Task: estimate the rev-vdW-DF2 result for AlMe2(OiPr) adsorbed on θ-TaN(0001), with a full layer of NH in the places of the next N (coverage 1.12 per nm², intact) (remark: an idealized termination).
Answer: shortest Al-N bond length between adsorbate and surface 2.02 Å